{"compound": "amorphous InGaZnO4 (cooled at 3 K/ps)", "system": "Zn atom (bonded to 4 O; 3.65 Å from the defect) at an O vacancy holding one H (charge -1; as H on metal; the missing O was bonded to 2 Ga and 1 Zn; nearest metals Zn at 1.4 Å, Ga at 1.4 Å, Ga at 2.0 Å, Zn at 3.4 Å and Zn at 3.7 Å)", "method": "r2SCAN", "remark": "such values missed their lab check; a learned potential made the glass; it may ionize in a larger cell; metals trap two of the electrons, and in HSE06 such forms are almost never as stable as charge +1", "quadrupole coupling C_Q of ⁶⁷Zn [MHz]": 27.6, "field-gradient asymmetry η": 0.82}
{"compound": "amorphous phase of In-Ga-Zn-O with 1:1:2 cation stoichiometry", "system": "Zn atom (bonded to 4 O at 1.95 to 2.17 Å), melt-quench model no. 4, without defects", "method": "r2SCAN with semicore states", "remark": "such values missed their lab check; a learned potential made the glass", "quadrupole coupling C_Q of ⁶⁷Zn [MHz]": 23.6}
{"compound": "In-Zn-O in the amorphous phase (In:Zn at. ratio 2:1)", "system": "Zn atom (bonded to 4 O; 2.94 Å from the defect) at an O vacancy holding one H (charge -1; as H on metal; the missing O was bonded to 3 In and 1 Zn; nearest metals Zn at 1.8 Å, In at 1.8 Å, In at 2.2 Å, Zn at 2.9 Å and In at 3.2 Å)", "method": "LAK on r2SCAN geometries", "remark": "such values missed their lab check; a learned potential made the glass; it may ionize in a larger cell; metals trap two of the electrons, and in HSE06 such forms are almost never as stable as charge +1", "quadrupole coupling C_Q of ⁶⁷Zn [MHz]": 22.0}
{"compound": "amorphous phase of In-Ga-Zn-O with 1:1:4 cation stoichiometry", "system": "Zn atom (bonded to 4 O; to 5 O without the defect; 2.48 Å from the defect) at an O vacancy (charge +2; the missing O was bonded to 1 In and 3 Zn; nearest metals In at 1.6 Å, Zn at 2.5 Å, Zn at 2.5 Å, Zn at 2.7 Å and Ga at 3.0 Å)", "method": "HSE06 on r2SCAN geometries", "remark": "such values missed their lab check; a learned potential made the glass", "quadrupole coupling C_Q of ⁶⁷Zn [MHz]": 40.4}